Calculated properties

orthorhombic Pt<sub>5</sub>Zn<sub>2</sub>Al [Pbam], (100) surface plane, 13.5-Å-thick slab; HSE; average DOS within approximately ±0.2 eV of the Fermi level: 0.309 states/eV per atom
tetragonal BaVNiP<sub>2</sub> [I-4m2], (100) surface plane, 7.7-Å-thick slab; GGA-PBEsol; average DOS within approximately ±0.2 eV of the Fermi level: 0.468 states/eV per atom; DOS spin polarization near E<sub>F</sub>: 47.88 %; maximum atom-resolved spin moment: 1.492 Bohr magnetons
La3RhIn3Sn2 [P-62m], (10-10) surface, 19.9 Å film; GGA-PBEsol; average DOS within approximately ±0.2 eV of the Fermi level: 0.531 states/eV per atom
Mn2Zn5 [C2/c], (110) surface, 8.6 Å film; r2SCAN+rVV10 (remark: not the ground state); average DOS within approximately ±0.2 eV of the Fermi level: 0.479 states/eV per atom; maximum atom-resolved spin moment: 4.112 Bohr magnetons
BaZnIn4 [Cmcm], (110) surface, 9.0 Å film; HSE (remark: doubtful); average DOS within approximately ±0.2 eV of the Fermi level: 0.322 states/eV per atom
tetragonal MgZr<sub>3</sub>Co<sub>2</sub> [P4/mmm]; HSE; average DOS within approximately ±0.2 eV of the Fermi level: 0.524 states/eV per atom; DOS spin polarization near E<sub>F</sub>: 6.87 %; maximum atom-resolved spin moment: 1.680 Bohr magnetons
tetragonal CaNi<sub>2</sub>Ga<sub>2</sub> [P4/nmm], (100) surface plane, 6.2-Å-thick slab; GGA-PBEsol; average DOS within approximately ±0.2 eV of the Fermi level: 0.511 states/eV per atom
monoclinic Pd<sub>2</sub>Au<sub>2</sub>Ag<sub>3</sub> [C2/m], (001) surface plane, 12.5-Å-thick slab; r2SCAN+SOC; average DOS within approximately ±0.2 eV of the Fermi level: 0.273 states/eV per atom
Ir5InGa4 [P4/mmm], (110) surface, 8.5 Å film; vdW-DF2; average DOS within approximately ±0.2 eV of the Fermi level: 0.492 states/eV per atom
tetragonal Ta<sub>2</sub>Ru [P4/mmm], (110) surface plane, 6.7-Å-thick slab; GGA-PBEsol (remark: doubtful); average DOS within approximately ±0.2 eV of the Fermi level: 1.018 states/eV per atom
monoclinic AgGeSiP<sub>3</sub> [Cm], (010) surface plane, 5.6-Å-thick slab; r²SCAN; average DOS within approximately ±0.2 eV of the Fermi level: 0.368 states/eV per atom
L11 AuCu, (10-10) surface plane, 12.2-Å-thick slab; BLYP; average DOS within approximately ±0.2 eV of the Fermi level: 0.279 states/eV per atom
monoclinic Pt<sub>5</sub>Al [C2/m], (100) surface plane, 17.2-Å-thick slab; BEEF-vdW; average DOS within approximately ±0.2 eV of the Fermi level: 0.829 states/eV per atom
tetragonal In<sub>4</sub>SbTe<sub>3</sub> [I4/mmm], (100) surface plane, 9.2-Å-thick slab; r2SCAN+SOC (remark: doubtful); average DOS within approximately ±0.2 eV of the Fermi level: 0.358 states/eV per atom
monoclinic MoReS<sub>3</sub>Te [Pm]; HISS; average DOS within approximately ±0.2 eV of the Fermi level: 0.440 states/eV per atom
hexagonal Hf<sub>3</sub>Co<sub>2</sub>Zn<sub>3</sub> [P-62m], (10-10) surface plane, 5.8-Å-thick slab; HSE; average DOS within approximately ±0.2 eV of the Fermi level: 0.512 states/eV per atom
rhombohedral La<sub>2</sub>Rh [R-3m], (11-20) surface plane, 6.4-Å-thick slab; GGA-PBEsol; average DOS within approximately ±0.2 eV of the Fermi level: 1.103 states/eV per atom
rhombohedral Zr<sub>2</sub>Ni<sub>3</sub>Sn<sub>2</sub> [R3m]; r2SCAN+rVV10; average DOS within approximately ±0.2 eV of the Fermi level: 0.443 states/eV per atom
tetragonal Ti<sub>5</sub>InBi<sub>2</sub> [I4/mcm], (101) surface plane, 12.0-Å-thick slab; GGA-PBEsol; average DOS within approximately ±0.2 eV of the Fermi level: 1.237 states/eV per atom
cubic LuPo [Fm-3m], (110) surface plane, 10.9-Å-thick slab; HSE; average DOS within approximately ±0.2 eV of the Fermi level: 0.760 states/eV per atom
LaRhPdGa2 [P4/nmm], (100) surface, 6.5 Å film; r2SCAN+SOC; average DOS within approximately ±0.2 eV of the Fermi level: 0.668 states/eV per atom
rhombohedral W<sub>5</sub>Mo<sub>3</sub> [R32], (10-10) surface plane, 6.1-Å-thick slab; HSE; average DOS within approximately ±0.2 eV of the Fermi level: 0.699 states/eV per atom
TiRh, (001)-oriented film, approximately 8 Å thick; vdW-DF3-opt1; average DOS within approximately ±0.2 eV of the Fermi level: 0.854 states/eV per atom
monoclinic Ti<sub>4</sub>Mo [P2<sub>1</sub>/m], (100) surface plane, 8.9-Å-thick slab; vdW-DF-cx; average DOS within approximately ±0.2 eV of the Fermi level: 1.552 states/eV per atom
YSc2CuAl3Ge2 [Amm2], (010) surface, 11.8 Å film; v2-sregTM; average DOS within approximately ±0.2 eV of the Fermi level: 0.473 states/eV per atom
tetragonal Hf<sub>2</sub>ZrC<sub>3</sub> [I4/mmm]; r2SCAN+SOC; average DOS within approximately ±0.2 eV of the Fermi level: 0.120 states/eV per atom
orthorhombic Ta<sub>5</sub>Co [Cmmm]; r2SCAN+rVV10; average DOS within approximately ±0.2 eV of the Fermi level: 0.851 states/eV per atom
cubic MgPtCuIn [F-43m], (110) surface plane, 11.2-Å-thick slab; r2SCAN-L; average DOS within approximately ±0.2 eV of the Fermi level: 0.361 states/eV per atom
TaCu2Al [P4mm], (110) surface, 4.0 Å film; HISS; average DOS within approximately ±0.2 eV of the Fermi level: 0.502 states/eV per atom
Hf2Ti2N3 [C2/m], (001) surface, 15.2 Å film; HSE; average DOS within approximately ±0.2 eV of the Fermi level: 0.364 states/eV per atom
tetragonal Ba<sub>2</sub>Sr<sub>4</sub>Bi<sub>3</sub>O<sub>2</sub> [I4/mmm], (101) surface plane, 14.9-Å-thick slab; r²SCAN; average DOS within approximately ±0.2 eV of the Fermi level: 0.597 states/eV per atom
tetragonal LaY<sub>4</sub>Ag [P4/mmm], (101) surface plane, 10.4-Å-thick slab; rev-vdW-DF2; average DOS within approximately ±0.2 eV of the Fermi level: 1.604 states/eV per atom